Simulation summary

compound	case	functional	remark	surface energy (mean of both faces, relative to the crystal and free HF and H2O at 0 K) [J/m2]	formation energy relative to bulk monoclinic P21/c and gas-phase HF and H2O at 0 K [meV per cation]	formation energy of the F-substituted slab from the clean slab and HF with loss of H2O, per O replaced by 2 F (negative if favourable) [eV]	absolute vacuum-level difference between the two surfaces [eV]	IE shift vs. bare film (from bulk Ev, avg. of both faces) [eV]
freestanding Hf0.5Zr0.5O2 membrane with (-111) faces and 8 cation layers, derived from the monoclinic P21/c polymorph	Hf and Zr on alternate atomic planes, top and bottom surfaces each with 4 × (2 F in place of one O) per 44 Å² cell	r2SCAN+rVV10	not checked against measurements	-1.09	-187.7	-1.731	0.32	2.55